Simulation summary

Calculations on InSbTeSe (No. 46) (keeping the InGaTeSe lattice) with PBEsol yield a density of states within about 0.2 eV of the Fermi level of 0.427 states/eV per atom.
Calculations on PbHf₂W₂S₆ (No. 123) with rSCAN (remark: doubtful: it includes the strain energy of another functional's geometry) yield a formation energy of -0.79 eV/atom.
With HSE06, we obtain for TiGeO₄ (No. 65) a theoretical band gap of 2.76 eV.
With MACE-MPA-0+D3(BJ) (machine-learned potential), we obtain for Li2TaVO6 (R-3) (on the lattice of Li2TaAsO6) a bulk modulus of 180 GPa.
With PBE, we obtain for Hg2CrGe2 (Imm2) a magnetic moment of 0.76 μB/atom.
Calculations on ScInN2 (R-3m) with r2SCANh yield a theoretical smallest direct gap of 3.452 eV.
Calculations on NbVGa₆ (No. 12) (shear strain of +6.75% between the [100] and [010] directions) with revPBE yield a theoretical band gap of 0.00 eV.
Calculations on Mg₂AsI (No. 160) (uniaxial strain ∥ [112̄0]: -3%) with MACE-MPA-0 (machine-learned potential) yield a volume of 31.9 Å³/atom.